- NbO6PbSrZr (P2/m): DFT (PBEsol) mean Sr–neighbor distance (8 nearest neighbors) 2.733 angstrom, mean Pb–neighbor distance (8 nearest neighbors) 2.743 angstrom